Calculated properties

According to N12, tetragonal MnCd3Se4 (manganese cadmium selenide) in No. 111 (remark: doubtful) has a directional harmonic mean hole mass ⟨1/m_h*⟩⁻¹ of 0.386 m_0.
At the r2SCAN level, ZnMg3S3Se in R3m (on the lattice of CdMg3S3Se) shows a lowest Γ-point phonon frequency excluding acoustic modes (imaginary reported as negative) of 48.18 cm^-1, a mean electronic dielectric constant ε_∞ of 4.281, a polarization-averaged long-wavelength refractive index of 2.069 and a refractive index difference n_e − n_o of -0.031.
According to MACE-MPA-0 (machine-learned potential), tetragonal InRh2NiC (indium rhodium nickel carbide) in No. 123 has a G_VRH of 74.02 GPa, an isotropic Young's modulus in the Voigt–Reuss–Hill (VRH) scheme of 198.0 GPa, a stiffness matrix element C11 of 327.7 GPa, a stiffness matrix element C12 of 158.9 GPa, a stiffness matrix element C13 of 139.8 GPa and a stiffness matrix element C33 of 297.0 GPa.
At the LDA level, monoclinic Pd2InF8 (palladium indium fluoride) in No. 12 ([010] axis strained uniaxially by -1%) shows a cell volume per atom of 12.4 Å³ per atom.